Crystal & Symmetry & Case & Functional & Remark & Result \\
\hline
orthorhombic Ba$_2$CaPd$_3$O$_6$ & Fmmm & 300 K & r²SCAN & - & median group speed of heat-carrying modes in the direction of poorest heat conduction 1.6 km/s; median lifetime of heat-carrying phonons along the direction of lowest thermal conductivity 3.1 ps \\
Zn(0001) on Y2SiO5(−111) (X2 oxyorthosilicate structure) & - & - & r2SCAN+rVV10 & this method failed a lab check: a work of adhesion's change between two substrates & θ$_c$ 82 ° \\
rhombohedral Ba$_2$CaC$_6$O$_6$N$_6$ & R-3 & holes & HSE06 + spin-orbit coupling & The holes are so heavy that they may hop rather than move in bands, which the calculation assumes & Seebeck coefficient at 600 K and a carrier concentration of 1e+18 cm⁻³ 809 μV/K; Seebeck coefficient at 600 K and a carrier concentration of 1e+19 cm⁻³ 610 μV/K; Seebeck coefficient at 600 K and a carrier concentration of 1e+20 cm⁻³ 412 μV/K; Seebeck coefficient at 600 K and a carrier concentration of 1e+21 cm⁻³ 212 μV/K \\
2H-barium nickelate & - & - & GW (G0W0@r2SCAN) & - & theoretical E$_g$ (direct) 2.98 eV \\
amorphous As10Se62Te28 & - & - & r2SCAN+rVV10 & - & energy of formation 0.061 eV atom⁻¹ \\
Sr2InTaO6 & C2/m & Ti on Ta's site, in the growth that favours it most & r2SCAN with HSE06 band edges & further charges may be stable & formation energy ΔE$_f$ with the Fermi level at the center of the bandgap -0.20 eV \\
monoclinic LaAs$_2$P$_3$ & P2$_1$/m & CB electrons & HSE06 + spin-orbit coupling & - & Seebeck coefficient at 900 K and a carrier concentration of 1e+18 cm⁻³ -6 μV/K \\
1T-TaS$_2$/ML PbI$_2$ & - & - & r2SCAN+rVV10 & - & vacuum level (VL) shift due to the added sheet -0.134 eV \\